First-principles data

Crystal & Symmetry & System & Method & Result & experiment \\
\hline
zincblende MgS & - & r²SCAN-relaxed geometry & an optimally tuned hybrid & calculated bandgap energy 5.74 eV & - \\
layered LiVO$_{2}$ & R-3m, rhombohedral & - & vdW-DF2 & E$_{f}$ -2.55 eV per atom & - \\
tetragonal scheelite BiVO$_{4}$ & - & - & AM05 & unit-cell parameter a 5.115 Å; c-axis length 11.616 Å & a = 5.147, c = 11.722 Å (tetragonal scheelite type) \\
rocksalt LaN & - & - & r2SCANh & Debye temperature T$_{D}$ 414 K & Debye temperature = 300 K (B1, calorimetric, computed per mole of metal atoms only, low-temperature specific heat) \\